Calculated properties

* tetragonal NiCo<sub>2</sub>W (P4/mmm), under uniaxial strain of +1.2% in the [001] direction: BLYP (remark: doubtful: the average over energy may be far from the value at the Fermi level itself, and can even change the other way) D(E) averaged from about 0.2 eV below to about 0.2 eV above E<sub>F</sub> 0.535 states/eV per atom